According to HISS, a self-trapped-hole peroxide center with net charge +2 in amorphous Ga-Zn mixed oxide ([Ga]:[Zn] = 5:1) (no more than a few Å from an O site at the VB top that originally had Ga–O bonds of 1.83 and 1.84 Å and one Zn–O bond of 2.01 Å, Fermi level at E_c, defect-free film taken as zero) (remark: a learned potential made the glass; not checked against measurements, and a related check on crystals missed; one site in one model) has a formation energy (charge +2) of 6.30 eV. At the RPBE//rev-vdW-DF2 level, Al(MeCp)I adsorbed on Al/Sc-terminated Al3Sc(111) (remark: the same calculation in rev-vdW-DF2 missed its lab check; an adsorbate has partly split) shows a formation energy (against Al(s), CH4(g), HI(g) and H2(g)) of 5.61 eV. At the optB88-vdW//rev-vdW-DF2 level, CH3O adsorbate on Al3Ti(110), Al-terminated (remark: the same calculation in rev-vdW-DF2 missed its lab check) shows a formation energy (against CH4(g), H2O(g) and H2(g)) of -0.40 eV. At the rev-vdW-DF2 level, star-C4 adsorbed on Al-terminated γ-TiAl(110) (star-C4: three bare carbon atoms around a fourth) (remark: this method missed its lab check) shows a formation energy (against CH4(g) and H2(g)) of 5.28 eV. According to r2SCAN+rVV10//rev-vdW-DF2, SiClI2 adsorbed on Si-terminated TaSi2(10-12) (remark: the same calculation in rev-vdW-DF2 missed its lab check) has a formation energy (against HCl(g), SiH4(g), HI(g) and H2(g)) of -3.51 eV. At the HSE level, an interface-adjacent H interstitial at the coherent Al0.25Ga0.75N/GaN(0001) heterointerface (0.1 Å into the Al0.25Ga0.75N from interface 2, the N face, (000-1), of GaN against Al0.25Ga0.75N, bonded to 1 Ga + 1 N at charge +1, bonded to 1 Al + 2 Ga at charge -1, Fermi level at the VBM of GaN, against H2 molecules) (remark: one site in one model; not checked against measurements) shows a formation energy (charge +1) of -0.66 eV, a formation energy (charge 0) of 2.98 eV and a formation energy (charge -1) of 4.88 eV. According to r²SCAN, N occupying the oxygen site in amorphous 10:1:1 In-Ga-Zn oxide (O site, d(In–O) = 2.07, 2.10, 2.16 Å in the defect-free cell, E_F = E_CBM, chemical potentials from ½N2 and ½O2) (remark: a learned potential made the glass; not checked against measurements, and a related check on crystals missed; a single hole may be bound too weakly; one site in one model) has a formation energy (charge 0) of 4.46 eV. According to r2SCAN+rVV10//rev-vdW-DF2, CH3NCH adsorbate on RuAl(100), Al-terminated (remark: the same calculation in rev-vdW-DF2 missed its lab check) has a formation energy (against CH4(g), NH3(g) and H2(g)) of 2.25 eV. According to RPBE//rev-vdW-DF2, Al(N(CH3)2)F/Al3Ta(110) (Al termination) (remark: the same calculation in rev-vdW-DF2 missed its lab check) has a formation energy (against Al(s), CH4(g), NH3(g), HF(g) and H2(g)) of 0.01 eV. At the HISS level, interstitial O in non-crystalline InGaZnO4 (at a site where it rests at charge 0 as a peroxide ion, with O bonded to Ga at 1.99 Å, Zn at 2.06 Å, In at 2.30 Å, and O bonded to Zn at 1.99 Å, Zn at 2.20 Å, Fermi level at the conduction band minimum, against ½O2) (remark: a learned potential made the glass; not checked against measurements, and a related check on crystals missed; one site in one model) shows a formation energy (charge 0) of 0.96 eV and a formation energy (charge -2) of -2.53 eV. At the RPBE//rev-vdW-DF2 level, Mo(cyclo[CCHCHCHCH])Cp adsorbed on Si-terminated Mo3Si(110) (remark: the same calculation in rev-vdW-DF2 missed its lab check) shows a formation energy (against Mo(s), CH4(g) and H2(g)) of 12.63 eV. According to HSE, F on O's site in amorphous In-Ga-Zn oxide (In:Ga:Zn = 4:1:1) (at an O site originally bonded to Ga at 1.85 Å, Ga at 1.87 Å, In at 2.13 Å, Fermi level at the conduction band minimum, against ½F2 and ½O2) (remark: a learned potential made the glass; not checked against measurements; one site in one model) has a formation energy (charge +1) of -0.83 eV. At the r²SCAN level, tantalum vacancy defect in the amorphous phase of Ta36Si14N50 (arithmetic mean over sites) (remark: not checked against measurements; a learned potential made the glass; only 1 site gave a value; sites were chosen for an easy hop of the host's atom) shows a formation energy (against bulk Ta) of 2.25 eV. According to rev-vdW-DF2, Co(CH3N(CH2)CH2CH2N(CH3)CH3)Cl2 on the Co/Si-terminated CoSi(100) surface (remark: this method missed its lab check) has a formation energy (against Co(s), CH4(g), NH3(g), HCl(g) and H2(g)) of 2.09 eV. At the r2SCAN+rVV10//rev-vdW-DF2 level, Ti(CH3C(CH3)O) adsorbed on N/Ti-terminated TiN(100) (remark: the same calculation in rev-vdW-DF2 missed its lab check) shows a formation energy (against Ti(s), CH4(g), H2O(g) and H2(g)) of 2.65 eV. According to r2SCAN+rVV10//rev-vdW-DF2, Al(acac)Cl adsorbed on Al/Rh-terminated RhAl(110) (acac: acetylacetonate) (remark: the same calculation in rev-vdW-DF2 missed its lab check) has a formation energy (against Al(s), CH4(g), H2O(g), HCl(g) and H2(g)) of 0.77 eV.